DFT results

Within r2SCAN, the (110) surface plane of Cd3Se2Te (space group Cmc2_1) (4.3 Å film) is found to have a mean distance to the nearest neighbour of 2.618 Å, a distance between the film's outermost nuclei of 3.337 Å and a shortest distance between two atoms of 2.587 Å.
Within PBEsol, the (11-20) surface plane of w-boron nitride (space group P6_3mc) (3.8 Å film) is found to have a mean distance to the nearest neighbour of 1.458 Å, a distance between the film's outermost nuclei of 2.526 Å and a shortest distance between two atoms of 1.415 Å.
Within PBEsol, the (11-20) surface plane of CuPt-ordered Ga0.5Al0.5As (space group R3m) (10.0 Å film) is found to have a mean distance to the nearest neighbour of 2.437 Å, a distance between the film's outermost nuclei of 8.487 Å and a shortest distance between two atoms of 2.417 Å.
The (10-10) surface of NiAs-type IrSn (space group P63/mmc) (3.5 Å film) was studied in PBEsol, where its mean distance to the nearest neighbour equals 2.587 Å, its distance between the film's outermost nuclei equals 1.754 Å and its shortest distance between two atoms equals 2.587 Å.
The (10-10) surface plane of MnCdTe2 (space group P-3m1) (7.3 Å film) was studied in PBE (remark: not the ground state), where its mean distance to the nearest neighbour equals 2.861 Å, its distance between the film's outermost nuclei equals 6.101 Å and its shortest distance between two atoms equals 2.836 Å.
Within r2SCAN, the (110) surface plane of skutterudite rhodium triantimonide (9.8 Å film) is found to have a mean distance to the nearest neighbour of 2.577 Å, a distance between the film's outermost nuclei of 8.813 Å and a shortest distance between two atoms of 2.486 Å.
Within r2SCAN, the (11-20) surface of NiAg (space group P-6m2) (4.0 Å film) is found to have a mean distance to the nearest neighbour of 2.481 Å, a distance between the film's outermost nuclei of 2.923 Å and a shortest distance between two atoms of 2.221 Å.
Within PBE, the (11-20) surface plane of lithium indium telluride (space group P3m1) (4.6 Å film) is found to have a mean distance to the nearest neighbour of 2.706 Å, a distance between the film's outermost nuclei of 3.122 Å and a shortest distance between two atoms of 2.671 Å.
Within PBEsol, the (110) surface plane of Ni4MoTi (space group C2/m) (5.0 Å film) is found to have a mean distance to the nearest neighbour of 2.402 Å, a distance between the film's outermost nuclei of 3.905 Å and a shortest distance between two atoms of 2.387 Å.
Within r2SCAN, the (110) surface of half-Heusler YAuSn (space group F-43m) (4.7 Å film) is found to have a mean distance to the nearest neighbour of 2.793 Å, a distance between the film's outermost nuclei of 2.511 Å and a shortest distance between two atoms of 2.739 Å.
A sheet of MoTiWS6 (space group Cm) (2 layers) was studied in PBE+D3(BJ), where its mean distance to the nearest neighbour equals 2.393 Å, its height between the outermost atoms equals 9.121 Å and its mean spacing of the layers equals 5.922 Å.
The (11-20) surface plane of cesium hexafluorobismuthate (space group R-3) (12.4 Å film) was studied in PBE, where its mean distance to the nearest neighbour equals 2.175 Å, its distance between the film's outermost nuclei equals 11.46 Å and its shortest distance between two atoms equals 2.029 Å.
The (11-20) surface plane of magnesium silicon nitride (space group R3m) (6.2 Å film) was studied in PBE, where its mean distance to the nearest neighbour equals 1.767 Å, its distance between the film's outermost nuclei equals 5.187 Å and its shortest distance between two atoms equals 1.635 Å.
The (11-20) surface plane of In2NAs (space group R3m) (3.9 Å film) was studied in PBEsol, where its mean distance to the nearest neighbour equals 2.202 Å, its distance between the film's outermost nuclei equals 3.084 Å and its shortest distance between two atoms equals 2.069 Å.
Within PBE, the (110) surface plane of γ-CuTi (space group P4/nmm) (4.4 Å film) is found to have a mean distance to the nearest neighbour of 2.509 Å, a distance between the film's outermost nuclei of 2.259 Å and a shortest distance between two atoms of 2.509 Å.
The (001) surface of IrSi (space group P213) (7.1 Å film) was studied in r2SCAN, where its mean distance to the nearest neighbour equals 2.418 Å, its distance between the film's outermost nuclei equals 5.329 Å and its shortest distance between two atoms equals 2.375 Å.
The (11-20) surface plane of AlCu (space group R-3m) (6.9 Å film) was studied in r2SCAN, where its mean distance to the nearest neighbour equals 2.528 Å, its distance between the film's outermost nuclei equals 5.557 Å and its shortest distance between two atoms equals 2.465 Å.
Within PBE+D3(BJ), a sheet of ZrTiNTe2 (space group R3m) (2 layers) is found to have a mean distance to the nearest neighbour of 2.476 Å, a height between the outermost atoms of 16.24 Å and a mean spacing of the layers of 9.847 Å.
Within PBEsol, the (10-10) surface plane of TiHf2C3 (space group P-3m1) (11.1 Å film) is found to have a mean distance to the nearest neighbour of 2.140 Å, a distance between the film's outermost nuclei of 9.848 Å and a shortest distance between two atoms of 2.025 Å.
Within PBEsol, the (101) surface plane of BiY2O2 (space group I4/mmm) (3.7 Å film) is found to have a mean distance to the nearest neighbour of 2.329 Å, a distance between the film's outermost nuclei of 2.047 Å and a shortest distance between two atoms of 2.118 Å.
Within PBEsol, the (11-20) surface plane of ordered In0.5Ga0.5Sb0.5As0.5 (space group P3m1) (4.3 Å film) is found to have a mean distance to the nearest neighbour of 2.516 Å, a distance between the film's outermost nuclei of 3.149 Å and a shortest distance between two atoms of 2.420 Å.
Within PBE, the (11-20) surface plane of VMnN2 (space group R-3m) (5.8 Å film) is found to have a mean distance to the nearest neighbour of 1.914 Å, a distance between the film's outermost nuclei of 4.411 Å and a shortest distance between two atoms of 1.870 Å.
The (11-20) surface plane of Zn4MnSe5 (space group R3m) (6.1 Å film) was studied in r2SCAN, where its mean distance to the nearest neighbour equals 2.412 Å, its distance between the film's outermost nuclei equals 4.453 Å and its shortest distance between two atoms equals 2.378 Å.
A sheet of Ni2SbTe2 (space group P63/mmc) (3 layers) was studied in rev-vdW-DF2, where its mean distance to the nearest neighbour equals 2.579 Å, its height between the outermost atoms equals 20.88 Å and its mean spacing of the layers equals 7.875 Å.